DFT results

At the r2SCAN+rVV10 level, magnesium indium selenide (space group #2) shows a mean Bader charge on magnesium atoms of 1.66 e, a mean Bader charge on indium atoms of 1.17 e and a mean Bader charge on selenium atoms of -1.00 e.

According to DFT (r2SCAN), YZrGa (space group I4/mmm) has a mean Bader charge on yttrium atoms of 1.55 e, a mean Bader charge on zirconium atoms of 0.54 e and a mean Bader charge on gallium atoms of -2.09 e.